Simulation summary

- free-standing HfO$_{2}$ slab (parent phase: polar orthorhombic Pca21, orientation: (010), cation layers: 6), polar axis c, 2×1 cell, bare, doped with 2 N for O and 1 O vacancy per 53 Å² cell, dopants in the second cation layer at the face with the higher vacuum level before doping: PBEsol on r2SCAN+rVV10 geometries (remark: the same calculation in r2SCAN+rVV10 missed its lab check; the doped film is only metastable with the dopants in the middle; includes a rearrangement of a face with the dopants in the middle) E$_{seg}$ relative to the film center (negative favors segregation) -0.083 eV per N